DFT results

Calculations on CuPd6Ti [P4/mmm, no. 123] with r²SCAN yield a DOS at the Fermi level of 0.77 per eV per atom.

Calculations on Nb3TaTi2 [P-1, no. 2] with r²SCAN yield a DOS at the Fermi level of 1.42 per eV per atom.

Calculations on Ir2AuGa2 [P4/mbm] with r²SCAN yield a DOS at the Fermi level of 0.41 per eV per atom.

Calculations on In7Rh4Y3 [C2/m, no. 12] with r²SCAN yield a DOS at the Fermi level of 0.49 per eV per atom.

Calculations on V11Pt [Immm] with r²SCAN yield a DOS at the Fermi level of 1.02 per eV per atom.

With r²SCAN, we obtain for MgSc2YC [P4/mmm, no. 123] a DOS at the Fermi level of 0.66 per eV per atom.

Calculations on Ti2Nb2VB6 [Cmmm] with r²SCAN yield a DOS at the Fermi level of 0.20 per eV per atom.

Calculations on Zn2CoTi2 [I4/mmm, no. 139] with r²SCAN yield a DOS at the Fermi level of 0.61 per eV per atom.

Calculations on Ga8Cu3Mo2 [I-43d, no. 220] with r²SCAN yield a DOS at the Fermi level of 0.27 per eV per atom.

Calculations on Zn3PtMg [Cmcm, no. 63] with r²SCAN yield a DOS at the Fermi level of 0.29 per eV per atom.

With r²SCAN, we obtain for Ca3Zn8In3 [Immm] a DOS at the Fermi level of 0.38 per eV per atom.

With r²SCAN, we obtain for Sn3ScAg2Se6 [C2/m, no. 12] a DOS at the Fermi level of 0.22 per eV per atom.

Calculations on LaCoP2 [P4/nmm] with r²SCAN yield a DOS at the Fermi level of 0.39 per eV per atom.

Calculations on PtNiP [P2_1/m, no. 11] with r²SCAN yield a DOS at the Fermi level of 0.42 per eV per atom.

Calculations on Ag5F2 [C2/m] with r²SCAN yield a DOS at the Fermi level of 0.16 per eV per atom.

With r²SCAN, we obtain for LaY3Co [Pm-3m] a DOS at the Fermi level of 1.17 per eV per atom.

With r²SCAN, we obtain for Pt4Ni3W [I4/mmm, no. 139] a DOS at the Fermi level of 0.99 per eV per atom.

Calculations on RhCoAs [F-43m, no. 216] with r²SCAN yield a DOS at the Fermi level of 0.40 per eV per atom.

With r²SCAN, we obtain for Ni3Ba2Ge2 [Pmma, no. 51] a DOS at the Fermi level of 0.61 per eV per atom.

With r²SCAN, we obtain for Sr2PtScO6 [Fm-3m] a DOS at the Fermi level of 0.38 per eV per atom.

Calculations on Pt2Pr [Fd-3m, no. 227] with r²SCAN yield a DOS at the Fermi level of 0.26 per eV per atom.

With r²SCAN, we obtain for Cu15PtNi4 [P4/mmm, no. 123] a DOS at the Fermi level of 0.52 per eV per atom.

Calculations on CaMgSi2 [Pnma] with r²SCAN yield a DOS at the Fermi level of 0.12 per eV per atom.

With r²SCAN, we obtain for In3PtPd2Zr3 [P-62m, no. 189] a DOS at the Fermi level of 0.32 per eV per atom.